- Na₃ScCr₂O₆ (C2/m, no. 12): r2SCAN+U average Na Bader charge 0.86 e, average Sc Bader charge 2.05 e, average Cr Bader charge 1.82 e, average O Bader charge -1.38 e
- Ti2NiIr2CuGa2 (P-4m2): r²SCAN average Ti Bader charge 1.49 e, average Ni Bader charge -0.24 e, average Ir Bader charge -1.68 e, average Cu Bader charge -0.17 e, average Ga Bader charge 0.39 e
- Cu₃AuZn₆ (P2₁/m, no. 11): r²SCAN average Cu Bader charge -0.14 e, average Au Bader charge -0.70 e, average Zn Bader charge 0.19 e
- Na₂PO₂N (Cmc2₁, no. 36): r²SCAN average Na Bader charge 0.87 e, average P Bader charge 3.76 e, average O Bader charge -1.62 e, average N Bader charge -2.26 e
- BaYNiS₃ (Cmcm, no. 63): r²SCAN average Ba Bader charge 1.48 e, average Y Bader charge 1.98 e, average Ni Bader charge 0.43 e, average S Bader charge -1.30 e
- Fr₃KH₄ (Cmmm, no. 65): r2SCAN+rVV10 average Fr Bader charge 0.75 e, average K Bader charge 0.81 e, average H Bader charge -0.76 e
- SrAuGa6 (P4/mmm): r²SCAN average Sr Bader charge 1.38 e, average Au Bader charge -1.12 e, average Ga Bader charge -0.04 e
- NaCl-type ThGe: r²SCAN average Th Bader charge 1.76 e, average Ge Bader charge -1.76 e